{"compound": "Ca2ScHfSb4", "space_group": "P2/m", "method": "r²SCAN+rVV10", "ratio of absorption cross-section to particle volume for a small sphere suspended in water at wavelengths of 400 to 700 nm [μm²/μm³]": 17, "ratio of absorption cross-section to particle volume for a small sphere suspended in water at wavelengths of 700 to 1350 nm [μm²/μm³]": 7.0}
{"compound": "AgLaCaSi3", "space_group": "Fmmm, #69", "method": "r2SCAN", "ratio of absorption cross-section to particle volume for a small sphere suspended in water at wavelengths of 400 to 700 nm [μm²/μm³]": 12, "ratio of absorption cross-section to particle volume for a small sphere suspended in water at wavelengths of 700 to 1350 nm [μm²/μm³]": 6.2}
{"compound": "AgPt2Sr4", "space_group": "R-3m, #166", "method": "r2SCAN", "ratio of absorption cross-section to particle volume for a small sphere suspended in water at wavelengths of 400 to 700 nm [μm²/μm³]": 28, "ratio of absorption cross-section to particle volume for a small sphere suspended in water at wavelengths of 700 to 1350 nm [μm²/μm³]": 8.9}
{"compound": "Mg2Zn3Ga", "space_group": "Cm", "method": "r2SCAN", "ratio of absorption cross-section to particle volume for a small sphere suspended in water at wavelengths of 400 to 700 nm [μm²/μm³]": 7.2, "ratio of absorption cross-section to particle volume for a small sphere suspended in water at wavelengths of 700 to 1350 nm [μm²/μm³]": 3.4}
{"compound": "Sc5RhPd2", "space_group": "Pbam", "method": "r2SCAN", "ratio of absorption cross-section to particle volume for a small sphere suspended in water at wavelengths of 400 to 700 nm [μm²/μm³]": 19, "ratio of absorption cross-section to particle volume for a small sphere suspended in water at wavelengths of 700 to 1350 nm [μm²/μm³]": 5.5}
{"compound": "GaRh3Mg2", "space_group": "Cmmm, #65", "method": "r2SCAN", "ratio of absorption cross-section to particle volume for a small sphere suspended in water at wavelengths of 400 to 700 nm [μm²/μm³]": 21, "ratio of absorption cross-section to particle volume for a small sphere suspended in water at wavelengths of 700 to 1350 nm [μm²/μm³]": 7.3}
{"compound": "Sr3Zn2Ge3", "space_group": "Cmcm", "method": "r2SCAN", "ratio of absorption cross-section to particle volume for a small sphere suspended in water at wavelengths of 400 to 700 nm [μm²/μm³]": 9.8, "ratio of absorption cross-section to particle volume for a small sphere suspended in water at wavelengths of 700 to 1350 nm [μm²/μm³]": 2.8}
{"compound": "Fe4V", "space_group": "I4/m, #87", "method": "r2SCAN", "ratio of absorption cross-section to particle volume for a small sphere suspended in water at wavelengths of 400 to 700 nm [μm²/μm³]": 10, "ratio of absorption cross-section to particle volume for a small sphere suspended in water at wavelengths of 700 to 1350 nm [μm²/μm³]": 5.1}
{"compound": "Sn2PdCa", "space_group": "P21/m, #11", "method": "r2SCAN", "ratio of absorption cross-section to particle volume for a small sphere suspended in water at wavelengths of 400 to 700 nm [μm²/μm³]": 20, "ratio of absorption cross-section to particle volume for a small sphere suspended in water at wavelengths of 700 to 1350 nm [μm²/μm³]": 8.5}
{"compound": "CuIr2Rh", "space_group": "P4mm, #99", "method": "r2SCAN", "ratio of absorption cross-section to particle volume for a small sphere suspended in water at wavelengths of 400 to 700 nm [μm²/μm³]": 8.5, "ratio of absorption cross-section to particle volume for a small sphere suspended in water at wavelengths of 700 to 1350 nm [μm²/μm³]": 1.8}
{"compound": "Pt5Y", "space_group": "Cmmm, #65", "method": "r2SCAN", "ratio of absorption cross-section to particle volume for a small sphere suspended in water at wavelengths of 400 to 700 nm [μm²/μm³]": 14, "ratio of absorption cross-section to particle volume for a small sphere suspended in water at wavelengths of 700 to 1350 nm [μm²/μm³]": 4.5}
{"compound": "YHfRu2", "space_group": "P4/mmm", "method": "r2SCAN", "ratio of absorption cross-section to particle volume for a small sphere suspended in water at wavelengths of 400 to 700 nm [μm²/μm³]": 14, "ratio of absorption cross-section to particle volume for a small sphere suspended in water at wavelengths of 700 to 1350 nm [μm²/μm³]": 7.0}